Calculated properties

Compound & Space group & System & Theory & Result \\
\hline
BaSr2CrF8 & P-1 & - & HISS & theoretical largest gap near E$_F$ 5.779 eV; theoretical energy of the lowest unoccupied state relative to the highest occupied state 5.779 eV; largest atomic spin magnetic moment 3.308 μ_B \\
trigonal AlMnTlF$_6$ & P312, #149 & neutral Tl$_{\mathrm{i}}$, 27-site supercell & r²SCAN & theoretical largest gap near E$_F$ 2.764 eV; theoretical energy of the lowest unoccupied state relative to the highest occupied state 0.000 eV \\